{"compound": "H1 La1 O1", "space_group": "F-43m", "method": "HSEsol", "remark": "doubtful", "hole effective mass (harmonic mean over directions) [mₑ]": 1.269}
{"compound": "Bi1 Cu2 La1 O2 Te2", "space_group": "Cmm2", "method": "M05", "computed direct gap Eg,dir [eV]": 2.036, "median optical transition energy [eV]": 5.369}
{"compound": "hafnium diarsenide", "space_group": "Pnma", "method": "LDA", "density of states within about 0.4 eV of the Fermi energy [states/eV per atom]": 0.143}
{"compound": "In1 O6 Sc3", "space_group": "R3", "method": "SevenNet-l3i5 (machine-learned potential)", "lowest Γ-point phonon frequency excluding acoustic modes (imaginary reported as negative) [cm-1]": 152.4}